Calculated properties

| Formula | Symmetry | Method | Volume per atom [Å³/atom] |
|---|---|---|---|
| Nd₅Bi₃ | P6₃/mcm | r²SCAN+rVV10 | 32 |